Calculated properties

When monoclinic InGaTe₃(100) (space group C2) (t_film = 6.4 Å) is calculated with PBEsol, the electron affinity is 4.75 eV.
We ran r2SCAN on tetragonal WRu₄Al₃(100) (space group I4/mmm) (t_film = 6.4 Å) and found that its calculated band-gap energy is 0.00 eV.
When W4TeS7 (space group Pm) is calculated with rVV10, the average volume per atom is 20.1 Å³/atom.
We ran r2SCAN+D4 on B2 BeCu(110) (t_film = 9.4 Å) and found that its work function is 5.19 eV.
We ran MACE-MPA-0 (machine-learned potential) on triclinic MgPb₃TeS₂Se (space group P1) and found that its heat of formation is -0.63 eV per atom.
When Ga_Hg in trigonal HgPo (space group P3₁21) (site fraction 1/12) is calculated with r2SCAN, the substitutional energy is 0.28 eV.
We ran HISS on Zn_Ga in a sheet of HgGaTeI (site fraction 1/9) and found that its calculated max. energy gap near E_F is 1.474 eV, its calculated E_LUMO − E_HOMO is 0.709 eV, its total spin magnetic moment of the cell is 1 μB and its max. atomic spin moment m_s is 0.169 μB.
We ran BLYP on Ca_Bi in tetragonal zircon BiVO₄ (space group I4₁/amd) (site fraction 1/6) (remark: doubtful: it includes the strain energy of another functional's geometry) and found that its substitutional energy is -2.78 eV.